Task: estimate the one-shot HSE06 on r2SCAN+rVV10 orbitals and geometries result for an unsupported 6-cation-layer Hf₀.₅Zr₀.₅O₂ (001) slab cleaved from the monoclinic P21/c phase (hafnium and zirconium occupying alternate planes, 2 H₂O added to each face of the 27 Å² cell) (remark: not checked against measurements; sensitive to the arrangement of H; the k-mesh can miss a band edge).
Answer: electron affinity (E_vac − bulk E_C), higher-E_vac face 1.68 eV and bulk-referenced electron affinity (lower-vacuum-level side) 1.43 eV

Task: estimate the rev-vdW-DF2 result for Al(CH3CH(CH2)CH3)Cp adsorbed on Al-terminated γ-TiAl(110).
Answer: q_ads (Bader) -0.46 e, Δφ on adsorption at 1.83 nm² per adsorbate -0.19 eV and highest-frequency harmonic mode of the adsorbate 3139 cm⁻¹